Calculated properties

Crystal & Space group & System & Method & Result & experiment \\
\hline
hexagonal Al$_{3}$Sb$_{3}$Zr$_{10}$ & P$\bar{6}$2m, no. 189 & - & r²SCAN & density 6.50 g/cm³; energy above competing phases 29 meV/atom; cohesive energy 5.36 eV/atom; states at Fermi level 0.46 per eV per atom & - \\
orthorhombic InO$_{3}$Sb & Pna2$_{1}$, no. 33 & - & r²SCAN & density 6.83 g/cm³; energy above competing phases 99 meV/atom; cohesive energy 4.22 eV/atom & - \\
hexagonal Cr$_{2}$Ge$_{3}$Ti$_{3}$ & P6$_{3}$/mcm, no. 193 & - & PBEsol & density 6.85 g/cm³; energy above competing phases 34 meV/atom; states at Fermi level 0.61 per eV per atom & - \\
monoclinic BiCu$_{8}$Ge$_{4}$Mg$_{4}$Te$_{15}$ & Cm, no. 8 & - & HSEsol & density 5.64 g/cm³; energy above competing phases 58 meV/atom & - \\
tetragonal MgP$_{2}$ & P4$_{1}$2$_{1}$2, no. 92 & - & r²SCAN & density 2.07 g/cm³; energy above competing phases 60 meV/atom; cohesive energy 3.31 eV/atom & - \\
Cd5Te4Se & I-4 & - & r2SCAN+rVV10 & density 5.75 g/cm³; energy above competing phases 5 meV/atom; cohesive energy 2.49 eV/atom & - \\
orthorhombic hafnium diarsenide & Pnma, no. 62 & - & r²SCAN & density 9.66 g/cm³; energy above competing phases -29 meV/atom; cohesive energy 4.88 eV/atom; states at Fermi level 0.09 per eV per atom & - \\
monoclinic HfSeTe & P2$_{1}$/m, no. 11 & - & r2SCAN+rVV10 & density 7.44 g/cm³; energy above competing phases 10 meV/atom; cohesive energy 5.22 eV/atom; states at Fermi level 0.02 per eV per atom & - \\
Sb3AsS6 & Pmc21 & - & r2SCAN+rVV10 & density 4.38 g/cm³; energy above competing phases 20 meV/atom; cohesive energy 3.25 eV/atom & - \\
orthorhombic O$_{4}$PdSb & Cmmm, no. 65 & - & r²SCAN & density 6.98 g/cm³; energy above competing phases 34 meV/atom; cohesive energy 4.02 eV/atom; states at Fermi level 0.19 per eV per atom & - \\
SrZrSe3 & Pnma & - & r2SCAN+rVV10 & density 5.36 g/cm³; energy above competing phases 0 meV/atom; cohesive energy 5.10 eV/atom & - \\
hexagonal CeNi$_{3}$Zn$_{2}$ & P6/mmm, no. 191 & - & r²SCAN & density 8.31 g/cm³; energy above competing phases 30 meV/atom; cohesive energy 3.80 eV/atom; states at Fermi level 0.56 per eV per atom & - \\
hexagonal ordered Hf$_{1.5}$Zr$_{0.5}$N & P6$_{3}$/mmc, no. 194 & - & r²SCAN & density 11.74 g/cm³; energy above competing phases 66 meV/atom; cohesive energy 7.07 eV/atom; states at Fermi level 0.28 per eV per atom & - \\
cubic Ru$_{16}$SbSi$_{15}$ & Fm$\bar{3}$m, no. 225 & - & r²SCAN & density 8.84 g/cm³; energy above competing phases 74 meV/atom; cohesive energy 5.97 eV/atom; states at Fermi level 0.14 per eV per atom & - \\
orthorhombic CP$_{12}$S$_{24}$Sc$_{36}$ & Pmm2, no. 25 & spin polarization neglected & r²SCAN & density 3.49 g/cm³; cohesive energy 5.56 eV/atom; states at Fermi level 0.41 per eV per atom & - \\
Hg2Sn3Se8 & C2/m & - & r2SCAN+rVV10 & density 6.72 g/cm³; energy above competing phases 30 meV/atom; cohesive energy 2.93 eV/atom & - \\
InV2O5 & Cmcm & - & r²SCAN & density 5.10 g/cm³; energy above competing phases 59 meV/atom; cohesive energy 5.60 eV/atom; states at Fermi level 0.20 per eV per atom & - \\
tetragonal B$_{2}$Rh$_{5}$ZnZr$_{2}$ & P4/mbm, no. 127 & - & r²SCAN & density 9.72 g/cm³; energy above competing phases 1 meV/atom; cohesive energy 6.08 eV/atom; states at Fermi level 0.28 per eV per atom & - \\
NaCl-type tin(II) telluride & - & - & r2SCAN+rVV10 & density 6.41 g/cm³; cohesive energy 3.24 eV/atom & density 6383 kg/m³ (rock salt, 300 K), cohesive energy 568 kJ/mol, or 2.94 eV per atom (heats of formation) \\
monoclinic AlInS$_{4}$Zn & P2$_{1}$/m, no. 11 & - & r2SCAN+rVV10 & density 3.74 g/cm³; energy above competing phases 20 meV/atom; cohesive energy 3.91 eV/atom & - \\
Bi12GeO20 & I23 & - & r2SCAN+rVV10 & density 9.31 g/cm³; energy above competing phases -21 meV/atom; cohesive energy 4.20 eV/atom & density 9.22 g/cm³ \\
orthorhombic Ag$_{4}$La$_{3}$Sn$_{4}$ & Immm, no. 71 & - & r²SCAN & density 7.87 g/cm³; energy above competing phases -33 meV/atom; cohesive energy 3.95 eV/atom; states at Fermi level 0.25 per eV per atom & - \\
monoclinic B$_{16}$PoSe$_{15}$ & Cm, no. 8 & - & r2SCAN+D4 & density 4.83 g/cm³; energy above competing phases 53 meV/atom & - \\
antifluorite lithium oxide & - & - & r²SCAN & density 2.08 g/cm³; cohesive energy 3.98 eV/atom & density 2013 kg/m³ (298 K), cohesive energy 278.83 kcal/mol (single crystal, atomization enthalpy at 298.15 K) \\